DFT results

r2SCAN gives an O atom (bonded to 2 In, 1 Ga and 1 Zn; 3.21 Å from the defect) at an O vacancy holding two H (charge +2; as one H on metal and a hydroxyl; the missing O was bonded to 1 In, 1 Ga and 1 Zn; nearest metals In at 2.0 Å, Ga at 2.0 Å, Zn at 2.5 Å, Zn at 2.9 Å and Ga at 2.9 Å) in a-InGaZnO₄ (cooling rate 3 K/ps) (remark: not checked against measurements; a learned potential made the glass; without the cell's charged background, about 0.2 eV higher per unit of positive charge; with the core hole its sign may differ) an initial-state O 1s binding energy relative to the average for oxygen in the defect-free film of 0.15 eV and a ΔE_B(O 1s, initial state) with respect to the same site in the defect-free cell of 0.22 eV.

ωB97X-D3(BJ) gives gaseous WOCl4(OH2)⁻ (doublet, anion of: aquatetrachlorooxotungsten) a smallest Cl–W–O bond angle of 76 °, a largest Cl–W–O bond angle of 102 ° and an angle between two W–O bonds of 175 °.

HSE06 gives Li-site La in ferroelectric LiNbO₃ (remark: less sure for a partly filled d or f shell; the carriers may be the host's own; a charge may not be stable; the host's gap is unsure) a trap level E_t − E_v (3+/2+) of 0.72 eV and a trap depth E_c − E_t (3+/2+) of 4.51 eV.

scalar-relativistic r²SCAN predicts that the Rb–Hf pair (neutral atoms, isolated) (interaction energy as a fraction of the bare internuclear repulsion, lowest state identified) (remark: not checked against measurements; lacks spin-orbit coupling, which matters here) has a φ(r = 1.8 Å) of 0.000472, a φ(r = 2 Å) of 0.000251, a φ(r = 2.2 Å) of 0.000131, a φ(r = 2.4 Å) of 6.41e-05, a φ(r = 2.6 Å) of 2.31e-05 and a φ(r = 2.8 Å) of -3.07e-06.